With r2SCAN+rVV10, we obtain for interstitial N in monoclinic As2Se3 (P21/c) a shortest N–Se bond length, q = -1 of 1.87 Å. With HSE06 on r2SCAN geometries, we obtain for a Zn atom (bonded to 3 O; to 4 O without the defect; 2.69 Å from the defect) at an O vacancy (charge +2; the missing O was bonded to 1 Ga and 3 Zn; nearest metals Zn at 2.3 Å, Zn at 2.4 Å, Ga at 2.7 Å, Zn at 2.7 Å and Zn at 3.2 Å) in amorphous Ga-Zn oxide (Ga:Zn = 1:5) (remark: such values missed their lab check; a learned potential made the glass) a C_Q (e²qQ/h) of ⁶⁷Zn of 52.2 MHz. With r2SCAN+rVV10, we obtain for tetragonal (P42/nmc) Hf0.5Zr0.5O2 with Al on 6.25% of the cation sites, compensating vacancies on 1.56% of the O sites and uncompensated vacancies on 3.12% of the O sites (stress-free, one quasi-random Hf15Zr15Al2O61 cell) an effective coordination number of O of 3.1 and a d_mean(O), bond length of 2.105 Å. Calculations on N in place of one Mo atom 1.7 Å below the Si-terminated hexagonal MoSi2(10-11) surface (N relaxes off the site) with BEEF-vdW on rescaled rev-vdW-DF2 geometries (remark: the same calculation in rev-vdW-DF2 missed its lab check on pure metals; metastable, as a structure with a displaced host atom lies lower) yield a ΔE for host + NH₃(g) → host with N in place of one Mo + 3/2 H₂(g) + Mo(s) of 2.75 eV and a segregation energy ΔE_seg referenced to a like site 4.6 Å beneath the surface (negative values favour this site) of -1.93 eV. With HSE06 on r2SCAN geometries, we obtain for an In atom (bonded to 5 O at 2.09 to 2.31 Å) in amorphous In-Zn oxide (In:Zn = 1:2) (defect-free, quenched sample 1) (remark: such values missed their lab check, which had only other elements; a learned potential made the glass) a C_Q (e²qQ/h) of ¹¹⁵In of -160 MHz. Calculations on an O atom (bonded to 2 In and 2 Zn; 3.02 Å from the defect) at an O vacancy holding one H (charge +1; as H on metal; the missing O was bonded to 3 In and 1 Zn; nearest metals In at 2.0 Å, In at 2.3 Å, In at 2.5 Å, Zn at 2.6 Å and Zn at 2.6 Å) in amorphous In-Zn oxide (In:Zn = 1:1) with r²SCAN (remark: such values missed their lab check; a learned potential made the glass) yield a ¹⁷O C_Q of -2.12 MHz and an electric field gradient asymmetry parameter of 0.77. Calculations on the reaction [C2H5O]* + MoO2Cl2 → Cl* + [C2H5O]MoO2Cl at a full inhibitor layer of ethanol (bound by EtOH + OH* → C2H5O* + H2O; 3.4 per nm²), less one molecule per cell, on amorphous WO₃, OH coverage 4.1 nm⁻² (native WOx model) (1.46 nm² supercell, gas pressure 10 Pa) with transition-state theory on HSE06-D3(BJ)//r2SCAN+rVV10 (remark: not checked against measurements; from a constrained structure, not a true saddle; one patch of a glass that a learned potential made; the true top may be higher; with estimated vibrations) yield a base-10 logarithm of the per-site net rate in s⁻¹ at 250 °C, assuming no competing reactions of -3.5, a base-10 logarithm of the per-site net rate in s⁻¹ at 400 °C, assuming no competing reactions of -2.9 and a base-10 logarithm of the per-site net rate in s⁻¹ at 550 °C, assuming no competing reactions of -2.5. With transition-state theory on r2SCAN+rVV10, we obtain for the reaction Si-O + HBr → Si-Br + H-O of one molecule with one Si-O bond in vitreous Si₂N₂O (representative scissile bond of 1.63 Å, attacked Si center bearing 2 O and 2 N, departing O 2-fold coordinated by Si with a bond angle of 135°) (remark: not checked against measurements; a learned potential made the glass; the highest of 2 saddles; no tunnelling or back reaction) a log10 of the attempt frequency in s⁻¹ at 25 °C, including the zero-point energy factor of 14.0, an intrinsic rate constant at 400 °C with the molecule in place at the bond (log10 of the value in s⁻¹) of 11.2, a base-10 logarithm of the per-bond reaction rate in s⁻¹ under equilibrium with the gas phase (p = 1 bar, T = 400 °C) of -22.2, a log10 of the attempt frequency in s⁻¹ at 400 °C, including the zero-point energy factor of 13.6, an intrinsic rate constant at 900 °C with the molecule in place at the bond (log10 of the value in s⁻¹) of 12.1 and a base-10 logarithm of the per-bond reaction rate in s⁻¹ under equilibrium with the gas phase (p = 1 bar, T = 900 °C) of -10.4.